When an ordered monolayer of the carboxylic acid C9H18O2 (R-COOH → RCOO* + ½ H2, R = octyl) on Ru(10-10) (clean surface) (3.49 molecules/nm², 2 per cell) is calculated with rev-vdW-DF2 (remark: this kind of calculation missed its lab check), the adlayer thickness from the outermost atom of the uncoated surface to that of the adsorbates, disregarding hydrogen is 8.9 Å.
We ran rev-vdW-DF2 on an ordered monolayer of the alcohol C18H38O (R-OH → RO* + ½ H2, R = octadecyl) on Ta(110) (clean surface) (5.21 molecules/nm², 2 per cell) (remark: this kind of calculation missed its lab check) and found that its adlayer thickness from the outermost atom of the uncoated surface to that of the adsorbates, disregarding hydrogen is 22.5 Å.
When an ordered monolayer of the thiol C6H5F9S (R-SH → RS* + ½ H2, R = 1H,1H,2H,2H-perfluorohexyl) on bare Rh(111) (3.22 molecules per nm², 2 per cell) is calculated with rev-vdW-DF2 (remark: this kind of calculation missed its lab check), the adlayer thickness from the outermost atom of the uncoated surface to that of the adsorbates, disregarding hydrogen is 8.4 Å.
When an ordered monolayer of the sulfonic acid C12H26O3S (R-SO3H → RSO3* + ½ H2, R = dodecyl) on Au(111) (clean surface) (3.43 molecules/nm², 1 per cell) is calculated with rev-vdW-DF2 (remark: this kind of calculation missed its lab check; without the herringbone reconstruction), the adlayer thickness from the outermost atom of the uncoated surface to that of the adsorbates, disregarding hydrogen is 12.8 Å.